First-principles data

crystal; space group; system; functional; remark; result
L21 SnCuRh2; -; Ru replacing Rh, sublattice concentration 1/16; r2SCAN+SOC; -; mean density of states in a window of roughly ±0.4 eV centred on EF 0.531 states/eV per atom
Cu4C4N4Se3S; Cm, #8; -; PET-OMAD-S (machine-learned potential); -; bulk modulus B 47 GPa
In5ScN6; P31m, #157; As replacing N (site 2 of 3), sublattice concentration 1/18; r2SCAN meta-GGA; -; "a-axis length 6.198 Å; lattice parameter c 5.761 Å; average of the 4 shortest interatomic distances from the doping site 2.507 Å; ΔV_atom/V_atom 3.506 %"
Au2BaP4; Fddd, #70; -; DFT-LDA; doubtful: the gap is so narrow that the bands may be crossed or inverted; theoretical band gap Eg 0.1 eV
ZrScN2 (110) surface; P4/mmm, #123; 9.0-Å-thick slab; r2SCAN+SOC; -; surface energy γ 1.5 J m-2
Sc5Si2Sb; Fmmm, #69; Zr replacing Sc (4-fold site), sublattice concentration 1/20; optB88-vdW; -; mean density of states in a window of roughly ±0.4 eV centred on EF 1.212 states/eV per atom
delafossite AlAgO2; R-3m, #166; Mo replacing Al, sublattice concentration 1/7; DFT (PBEsol); -; substitution energy 4.8 eV
WSTe; -; Bi substituting for Te in a sheet, 1 in 12; TM; doubtful: it includes the strain energy of another functional's geometry; substitution energy 1.6 eV
ZrPdSi; Pnma; Nb substituting for Zr, 1 in 8; HSE06 hybrid DFT; -; theoretical E_LUMO − E_HOMO 0.000 eV
InNiPdY; F-43m, #216; -; HSEsol+SOC; -; theoretical band gap Eg 0.0 eV
Sc5Rh6Ga; Immm; (001) surface, 20.0 Å film; r2SCAN meta-GGA; -; work function φ 4.0 eV
Cu4Ge2SeSTe4; Cm, #8; -; r2SCAN meta-GGA; -; enthalpy of formation -0.2 eV/atom